DFT results

Q: What does HSE06-D3//r²SCAN+rVV10 give for SiH2I2 adsorbed on a free monolayer of MoS2, with one top S in 16 missing (coverage 0.72 per nm², intact) (remark: not checked against measurements)?
A: The adsorption energy, defined as E(adsorbate/surface) − E(surface) − E(free adsorbate) is -0.90 eV.

Q: What does r²SCAN+rVV10 give for Hf(NEtMe)4 adsorbed on 4H-SiC(0001), with one OH on each top Si atom (coverage 0.56 per nm², intact) (remark: not checked against measurements; an idealized termination)?
A: The adsorption energy, defined as E(adsorbate/surface) − E(surface) − E(free adsorbate) is -0.77 eV.

Q: What does r²SCAN+rVV10 give for MeCHO adsorbed on amorphous Si3N4 with 4.3 NH2 and 4.3 NH per nm² (coverage 0.86 per nm², intact) (remark: not checked against measurements; one small patch, and a learned potential made the glass; the surface is metastable, as it has a lower form; at best metastable, as a reacted form is lower in r2SCAN+rVV10)?
A: The adsorption energy, defined as E(adsorbate/surface) − E(surface) − E(free adsorbate) is -0.77 eV.

Task: estimate the HSE06-D3//r²SCAN+rVV10 result for Mo(C6H6)2 on partially silylated alpha-cristobalite SiO2(101) with 2.4 OSiMe3 and 2.4 OH per nm² (coverage 0.61 per nm², intact) (remark: not checked against measurements; one of several forms of this termination).
Answer: adsorption energy, defined as E(adsorbate/surface) − E(surface) − E(free adsorbate) -0.58 eV

Q: What does r²SCAN+rVV10 give for H adatom on a bare In0.5Ga0.5As(110) slab (coverage 0.69 per nm²) (remark: this method missed its lab check; the alloy is an ordered stand-in)?
A: The adsorption energy, defined as E(adsorbate/surface) − E(surface) − E(free adsorbate) is -1.87 eV and the energy of adsorption from half an isolated H2 molecule is 0.46 eV.

Q: What does rev-vdW-DF2//r²SCAN+rVV10 give for Si2H6 on clean α-Al2O3(0001) (coverage 0.73 per nm², intact) (remark: not checked against measurements; at best metastable, as a reacted form is lower in r2SCAN+rVV10)?
A: The adsorption energy, defined as E(adsorbate/surface) − E(surface) − E(free adsorbate) is -0.72 eV.

Task: estimate the r²SCAN+rVV10 result for atomic N adsorbed on fluorinated wurtzite ZnO(10-10), with 11.9 F per nm² (coverage 0.75 per nm²) (remark: not checked against measurements; the surface is metastable, as it has a lower form; a bond of the surface opens).
Answer: adsorption energy, defined as E(adsorbate/surface) − E(surface) − E(free adsorbate) -1.66 eV and energy of adsorption from half an isolated N2 molecule 3.13 eV

Q: What does RPBE//rev-vdW-DF2 give for CH3CH2I adsorbed on Ru(0001) precovered with 5.9 CH3 per nm² (1.02 nm² cell) (remark: the same calculation in rev-vdW-DF2 missed its lab check on clean surfaces)?
A: The energy of adsorption (negative = exothermic) is 0.05 eV and the adsorption energy relative to that on the clean surface (positive = destabilized) is 0.49 eV.